Calculations on MgHg2S3 in Cc, No. 9 (+1.2% uniaxial strain along [010]) with HSE06 yield a calculated minimum direct energy gap of 1.603 eV, an E_strained − E_unstrained of 0.583 meV per atom and a longitudinal stress in uniaxial tension (+) or compression (−) of 0.637 GPa.